DFT results

PET-OMat-S (machine-learned potential) predicts that Mg6RhAg [I4/mmm, tetragonal] has an elastic stiffness coefficient c44 of 47.88 GPa, a Voigt-Reuss-Hill Poisson ratio ν_VRH of 0.283, a longitudinal sound speed in the polycrystalline material of 4.757 km/s, an isotropic aggregate VS of 2.618 km/s and a Debye temperature (elastic) of 322.9 K.
PBEsol gives ordered In0.8Al0.2Sb [R3m, rhombohedral] an elastic stiffness coefficient c44 of 19.46 GPa, a Voigt-Reuss-Hill Poisson ratio ν_VRH of 0.288, a theoretical Vickers hardness (Hv, empirical model) of 3.309 GPa, a longitudinal sound speed in the polycrystalline material of 3.684 km/s, an isotropic aggregate VS of 2.009 km/s and a Debye temperature (elastic) of 206.9 K.
PET-OMat-S+D3(BJ) (machine-learned potential) predicts that Sc5InAlN7 [R3m, rhombohedral] has an elastic stiffness coefficient c44 of 118.1 GPa, a Voigt-Reuss-Hill Poisson ratio ν_VRH of 0.232, a longitudinal sound speed in the polycrystalline material of 8.720 km/s, an isotropic aggregate VS of 5.149 km/s and a Debye temperature (elastic) of 763.5 K.
MACE-MPA-0 (machine-learned potential) gives VCrIr3Ni3 [P-6m2, hexagonal] an elastic stiffness coefficient c44 of 97.98 GPa, a Voigt-Reuss-Hill Poisson ratio ν_VRH of 0.305, a longitudinal sound speed in the polycrystalline material of 5.607 km/s, an isotropic aggregate VS of 2.971 km/s and a Debye temperature (elastic) of 423.7 K.
PET-OMAD-S (machine-learned potential) gives NaBaAgSnTe4 [I-4, tetragonal] (remark: doubtful: the cell is unstable against strain in DFT) an elastic stiffness coefficient c44 of 6.76 GPa, a Voigt-Reuss-Hill Poisson ratio ν_VRH of 0.380, a longitudinal sound speed in the polycrystalline material of 2.502 km/s, an isotropic aggregate VS of 1.103 km/s and a Debye temperature (elastic) of 114.2 K.
PET-OMat-S+D3(BJ) (machine-learned potential) predicts that InGa3Te2S2 [P3m1, trigonal] has an elastic stiffness coefficient c44 of 3.09 GPa and a Voigt-Reuss-Hill Poisson ratio ν_VRH of 0.387.
PET-MAD-S 1.6 (machine-learned potential) predicts that RbNaTeI6 [P312, trigonal] (remark: doubtful: it relaxed to a cell whose proportions differ from the given one's by over 8%) has an elastic stiffness coefficient c44 of 5.38 GPa, a Voigt-Reuss-Hill Poisson ratio ν_VRH of 0.296, a longitudinal sound speed in the polycrystalline material of 2.005 km/s, an isotropic aggregate VS of 1.080 km/s and a Debye temperature (elastic) of 97.57 K.
HSE06 gives CoNiZn2 [P4/mmm] an elastic stiffness coefficient c44 of 101.9 GPa and a largest atomic spin magnetic moment of 1.882 μB.
PET-MAD-S 1.6 (machine-learned potential) predicts that Cd2HgZnSe4 [R3m] has an elastic stiffness coefficient c44 of 14.92 GPa, a Voigt-Reuss-Hill Poisson ratio ν_VRH of 0.348, a longitudinal sound speed in the polycrystalline material of 3.449 km/s, an isotropic aggregate VS of 1.667 km/s and a Debye temperature (elastic) of 184.8 K.
MACE-MPA-0 (machine-learned potential) gives Sn4Te5 [I4/m, tetragonal] an elastic stiffness coefficient c44 of 8.68 GPa, a Voigt-Reuss-Hill Poisson ratio ν_VRH of 0.271, a longitudinal sound speed in the polycrystalline material of 2.736 km/s, an isotropic aggregate VS of 1.534 km/s and a Debye temperature (elastic) of 157.9 K.
MACE-MPA-0+D3(BJ) (machine-learned potential) predicts that Be3Zn2Se5 [R3m] has an elastic stiffness coefficient c44 of 29.17 GPa, a Voigt-Reuss-Hill Poisson ratio ν_VRH of 0.306, a longitudinal sound speed in the polycrystalline material of 5.066 km/s, an isotropic aggregate VS of 2.680 km/s and a Debye temperature (elastic) of 332.7 K.
PET-MAD-S 1.6 (machine-learned potential) gives Hf2CS [R-3m, rhombohedral] an elastic stiffness coefficient c44 of 117.9 GPa, a Voigt-Reuss-Hill Poisson ratio ν_VRH of 0.217, a longitudinal sound speed in the polycrystalline material of 5.392 km/s, an isotropic aggregate VS of 3.243 km/s and a Debye temperature (elastic) of 432.8 K.
PBEsol predicts that AuAgCl6 [P312, trigonal] has an elastic stiffness coefficient c44 of 9.60 GPa, a Voigt-Reuss-Hill Poisson ratio ν_VRH of 0.354, a longitudinal sound speed in the polycrystalline material of 3.176 km/s, an isotropic aggregate VS of 1.510 km/s and a Debye temperature (elastic) of 178.5 K.
MACE-MPA-0 (machine-learned potential) gives Ti4WCu3 [P4/mmm, tetragonal] an elastic stiffness coefficient c44 of 66.65 GPa, a Voigt-Reuss-Hill Poisson ratio ν_VRH of 0.336, a longitudinal sound speed in the polycrystalline material of 4.864 km/s, an isotropic aggregate VS of 2.416 km/s and a Debye temperature (elastic) of 327.4 K.
PET-OMat-S (machine-learned potential) predicts that BaGa2As2 [R-3m, rhombohedral] has an elastic stiffness coefficient c44 of 37.30 GPa, a Voigt-Reuss-Hill Poisson ratio ν_VRH of 0.219, a longitudinal sound speed in the polycrystalline material of 4.154 km/s, an isotropic aggregate VS of 2.492 km/s and a Debye temperature (elastic) of 273.7 K.
PET-OMAD-S (machine-learned potential) gives Mg3Hg3Se5Te [P3m1, trigonal] an elastic stiffness coefficient c44 of 11.89 GPa, a Voigt-Reuss-Hill Poisson ratio ν_VRH of 0.373, a longitudinal sound speed in the polycrystalline material of 3.258 km/s, an isotropic aggregate VS of 1.464 km/s and a Debye temperature (elastic) of 161.1 K.